[r2SCAN] Y2CrFeO6 in P21/c: largest local spin magnetic moment μ_spin = 4.080 Bohr magnetons
[r2SCAN+rVV10] Zr3Mo3GaSn in R3, at 6 GPa: density of states N(E) averaged over approximately E_F ± 0.2 eV = 0.999 states/eV per atom